We ran r²SCAN ΔSCF on r²SCAN+rVV10 geometries on a C atom (in C9H27N3Sn; bonded to 3 H and N; one of 6 alike) of reacted Sn(iPr)(NMe2)3 (turned into C9H27N3Sn (with H2 from the slab, on O)) on (101)-oriented α-cristobalite SiO2 with a single-silanol surface concentration of 4.9 × 10¹⁴ cm⁻² (surface concentration Γ = 0.61 nm⁻²) (remark: not checked against measurements; other products may be lower) and found that its core-level C 1s binding-energy shift (relative to C bonded to 3 H and N in gaseous Sn(iPr)(NMe2)3) is 0.96 eV.
We ran binary-encounter-Bethe (BEB) theory on G0W0 levels//ωB97X-D3(BJ) on gaseous HfH2F (name: fluorodihydridohafnium) (remark: not checked against measurements; a structure keeps a stray imaginary mode) and found that its total electron-impact ionization cross section at 50 eV is 6.81 Å², its total electron-impact ionization cross section at 70 eV is 7.06 Å², its total electron-impact ionization cross section at 100 eV is 6.83 Å², its total electron-impact ionization cross section at 200 eV is 5.47 Å², its total electron-impact ionization cross section at 500 eV is 3.28 Å² and its total electron-impact ionization cross section at 1000 eV is 2.01 Å².
We ran r²SCAN on a Ga atom (neighbours O at 1.84, 1.84 and 1.85 Å; H at 1.63 Å; nearest metal In at 3.04 Å; 1.63 Å from the defect) at an O vacancy holding one H (charge +1; as H on metal; the missing O was bonded to 1 In, 2 Ga and 1 Zn; nearest metals Ga at 1.9 Å, In at 2.4 Å, Zn at 2.5 Å, Ga at 2.6 Å and Ga at 3.5 Å) in a-In–Ga–Zn–O with cation ratio In:Ga:Zn = 3:2:1 (remark: such values missed their lab check; a learned potential made the glass) and found that its quadrupole coupling C_Q of ⁷¹Ga is -11.2 MHz and its field-gradient asymmetry η is 0.49.
When the reaction GeCl3* + H* → GeCl2* + HCl(g) (elimination from an adsorbed fragment; the group's Cl leaves with the other site's H) at neighbouring atoms of two dimers in one row (Ge-GeCl3 and Ge-H) on (001)-oriented Si with an otherwise H-saturated 2×1 surface reconstruction (2.36 nm² surface cell) is calculated with r²SCAN+rVV10 (remark: the path's product lies well above the lowest), the zero-point correction to the reaction energy (to the separated products) is -0.07 eV.
When a near-interfacial N atom occupying one Si site in a stack of SiO2 on the polar planes of 4H-SiC (in 4H-SiC, 0.6 Å from C-face SiO2/4H-SiC(000-1) interface 2, site coordinated by 4 C) is calculated with HSE06 (remark: one site in one model; includes a wider rearrangement of the stack; this method missed its lab check), the transition level above valence band of amorphous SiO2 (0/-1) is 4.91 eV and the transition level below conduction band of amorphous SiO2 (0/-1) is 2.56 eV.
We ran r²SCAN + one-dimensional multiphonon theory with HSE06 coupling on a vacancy–Ga defect pair (Va_{O}–Ga_{Hf}) in ordered Hf0.5Zr0.5O2 [No. 7] (at an O site coordinated by 2 Hf and 1 Zr (mean distance 2.11 Å), magnetic moment 0 μB in charge state +1 and 1 μB in charge state 0, metastable configuration in charge state +1) (remark: one charge is never the lowest (negative U); the host also self-traps holes; such values missed their lab check badly, and real capture can be far faster) and found that its direct multiphonon capture cross-section at 300 K (hole capture at charge 0) is 3.3e-23 cm².
We ran r²SCAN on Sb on As's site in luzonite Ga3AlAs4 [P-43m] (an ordered alloy) and found that its Bader charge of the Sb atom (defect charge 0) is -0.79 e.
We ran r²SCAN on a P–Mg defect pair (P_{In}–Mg_{In}) in zinc-blende InP [No. 216] (charge +1, Cs symmetry, local vibrational mode: the 6th highest of 12 found about its light atoms, mostly of atoms other than the defect's P and Mg, in a phonon gap) (remark: its lab check passed, but had no case like this; further local modes may be missing) and found that its isotope shift of the harmonic wavenumber (²⁶Mg in place of ²⁴Mg at the defect's Mg) is -0.8 cm-1.
We ran harmonic transition-state theory on RPBE//rev-vdW-DF2 on the reaction O2* → 2 O* on Rh(211) precovered with 1.7 (Cp) per nm² (1.78 nm² cell) (remark: the search may have missed a lower arrangement of the layer) and found that its log10 of the backward rate constant in s⁻¹ (300 °C, per site at unit coverages) is -9.4.
We ran DD-PBE0 on HSE06 geometries on a Ta–La defect pair (Ta_{Hf}–La_{Hf}) in monoclinic HfO2 [No. 14] (+1 charge state, S = 1/2, symmetry close to C1) and found that its net spin on all the Hf atoms is -0.03 electrons, its net spin on all the La atoms is 0.02 electrons, its net spin on all the O atoms is 1.00 electrons and its net spin on all the Ta atoms is 0.00 electrons.
We ran HISS on a vacant O site near the interface of (001)-oriented monoclinic ZrO2 on amorphous SiO2 (5.9 Å into the monoclinic ZrO2 from interface 2, at a site bonded to 3 Zr, Fermi level at the VBM of monoclinic ZrO2, against O2 molecules) (remark: one site in one model; not checked against measurements) and found that its formation energy (charge +2) is -2.53 eV, its formation energy (charge +1) is 1.83 eV, its formation energy (charge 0) is 6.63 eV, its formation energy (charge -1) is 12.44 eV and its formation energy (charge -2) is 18.46 eV.
We ran r²SCAN+rVV10 on the etch step *RuO3 + *F → RuO3F(g) (the Ru is an adatom, and takes F from the terrace) on (10-10) surface of ruthenium carrying 4.4 F per nm² on the terrace (surface unit cell of 0.92 nm²) (remark: its electronic state is in doubt; r2SCAN+rVV10's magnetism here may be an artefact; the saddle may be that of another motion) and found that its zero-point correction to the activation barrier is -0.01 eV.
When N on O's site next to interstitial H in theta-Al2O3 [C2/m] (charge -1, spin 1/2, on the O site with 3 Al at a mean 1.83 Å, about Cs symmetry) is calculated with PBEsol on HSE06 geometries (remark: this charge is never the stable one), the net spin on all the Al atoms is 0.36 electrons, the net spin on all the H atoms is 0.21 electrons, the net spin on all the N atoms is 0.10 electrons and the net spin on all the O atoms is 0.33 electrons.
When an isolated Au adatom on monolayer WS2 under 3% biaxial tensile strain is calculated with rev-vdW-DF2 (remark: the same calculation in r2SCAN+rVV10 missed its lab check on barriers), the hopping diffusion barrier in the easiest direction is 0.063 eV.
We ran r²SCAN with HSE06 band edges on Ge at the P position (Ge_{P}) in ordered Ga0.75Al0.25P [No. 215] (alloy with ordered site occupancies, growth conditions best suited to forming the defect, μ_Ge − μ_Ge(elemental) = 0 eV, μ_P − μ_P(elemental) = -1.05 eV) (remark: the defect may not keep this charge in a larger cell; not checked against measurements) and found that its formation energy with Fermi level at valence band top (charge +2) is 1.45 eV.
When an Al atom (bonded to 5 O at 1.75 to 1.91 Å; 2.3 Å from the defect's centre; 5.3 Å into the amorphous Al2O3 from the interface) at interstitial H (charge +1; 3.6 Å into the amorphous Al2O3 from the interface) in a stack of amorphous In3GaZn2O8 with an amorphous Al2O3 overlayer is calculated with r²SCAN ΔSCF on HSE06 geometries (remark: atoms' shifts narrowly missed their lab check; one small model of the interface; includes a wider rearrangement of the stack; the frozen core made Al's shifts 12% off in test molecules), the core-level Al 2p binding-energy shift (relative to the mean line inside the amorphous Al2O3 without the defect) is 0.12 eV.
When reaction of adsorbed Ni(tmeda)Cl2 with adsorbed AlCl3 to give adsorbed Ni(tmeda)Cl and adsorbed AlCl4 on Al-terminated NiAl(100) (tmeda: tetramethylethylenediamine) is calculated with harmonic transition-state theory on RPBE//rev-vdW-DF2, the log10 of the forward rate constant in s⁻¹ (200 °C, per site at unit coverages) is 8.0, the log10 of the forward rate constant in s⁻¹ (300 °C, per site at unit coverages) is 8.7, the log10 of the forward rate constant in s⁻¹ (400 °C, per site at unit coverages) is 9.3 and the log10 of the backward rate constant in s⁻¹ (300 °C, per site at unit coverages) is 10.0.
When vanadium at the Y position in C-type Y2O3 (6-fold O-coordinated Y site, mean distance 2.28 Å, total magnetic moment 1 μB for q = +1 and 2 μB for q = 0) is calculated with r²SCAN (remark: a real capture probably passes through an excited state; from an extrapolated curve; such barriers missed their lab check, and real ones can be far lower), the classical capture barrier from the configuration-coordinate curves (electron capture at charge +1) is 0.47 eV.
We ran HSE06 on Ru at the Ga position (Ru_{Ga}) in wurtzite GaN [No. 186] (charge 0, spin 1/2, about Cs symmetry, nucleus: Ga with 4 N at 1.94 to 1.95 Å, 3.24 Å from the atom with the most spin, mean of 2 alike) (remark: the isotropic part lacks core polarization) and found that its isotropic ⁶⁹Ga hyperfine coupling a is 56.5 MHz and its axial ⁶⁹Ga hyperfine coupling b (A∥ = a + 2b) is 2.26 MHz.
We ran r²SCAN ΔSCF on r²SCAN+rVV10 geometries on a C atom (bonded to 2 H and 2 C) of intact adsorbed (3-dimethylaminopropyl)dimethylindium on amorphous InGaZnO4 with 6.9 OH groups/nm² (surface concentration Γ = 0.86 nm⁻²) (remark: its lab check passed, but had no case like this; one small patch, and a learned potential made the glass; the surface is metastable, as it has a lower form; partly dissociated, with a bond stretched by over 18%; a bond of the surface opens) and found that its core-level C 1s binding energy (from the vacuum level of the adsorbate-free surface, calibrated to one measured line) is 289.53 eV.
We ran LAK on r²SCAN geometries on W-doped InGaZnO4 (R3m, 6.25% of Ga sites, 7.7×10²⁰ cm⁻³) (Ga and Zn separated into different layers, periodic neutral dopants, undoped r2SCAN lattice parameters, site sym. 3m, w/o SOC) (remark: the same calculation in HSE06 missed its lab check; another form is close in energy, and other methods may prefer it) and found that its optical effective mass along c (undoped host with as many electrons in rigid bands) is 0.400 m_e and its optical effective mass perpendicular to c (undoped host with as many electrons in rigid bands) is 0.391 m_e.
We ran r²SCAN on r²SCAN+rVV10 geometries on a surface Cu atom (bonded to 9 Cu, and to Si of the adsorbate; level with the adsorbate-free surface's top heavy atom; one of 2 alike) beside the adsorbed product of the step SiH3(NiPr2) → SiH3* + NiPr2* on bare Cu(111) (coverage 1.14 per nm²) (remark: the product may have lower forms) and found that its Bader charge of Cu (ground state) is -0.04 e and its Bader charge of Cu (with the core hole, counting its charge) is 0.46 e.
We ran HSE06 on O interstitial near the amorphous HfO2/amorphous In2O3 interface (1.0 Å into the amorphous In2O3 from interface 1, bonded to 1 Hf + 2 In at charge +2, bonded to 2 Hf + 2 In at charge -2, Fermi level at the VBM of amorphous In2O3, against O2 molecules) (remark: one site in one model; the defect moves or rebonds away from this site; not converged with the cell's size; not checked against measurements) and found that its formation energy (charge 0) is 0.80 eV.
When the homogeneous gas-phase step Sc(N(CH3)2)3 + OH ⟶ H2O + Sc(CH3NCH2)(N(CH3)2)2 is calculated with ωB97X-D3(BJ), the C-H distance (reacting bond in the first reactant) is 1.11 Å, the C-H Mayer bond order (reacting bond in the first reactant) is 0.95, the Hirshfeld charge on the Sc in the first reactant is 0.68 e and the Hirshfeld charge on the C at the reaction site in the first reactant is -0.07 e.